First-principles data

compound; case; functional; remark; result
an isolated pair of neutral Be and Hf atoms; lowest electronic state found, classical scattering by the repulsive part of the potential, by centre-of-mass energy; scalar-relativistic PBE0; not checked against measurements; "momentum-transfer cross section (at 100 eV) 2.35 Å²; momentum-transfer cross section (at 300 eV) 1.31 Å²; momentum-transfer cross section (at 1000 eV) 0.610 Å²; momentum-transfer cross section (at 3000 eV) 0.269 Å²"
pristine Mo(110); ordered monolayer of the thiol C12H10S (R-SH → RS* + ½ H2, R = biphenyl-4-yl), molecular coverage 4.77 nm⁻², 2 per periodic cell; rev-vdW-DF2; "this kind of calculation missed its lab check; such changes were mostly too negative"; change in work function on coating -1.65 eV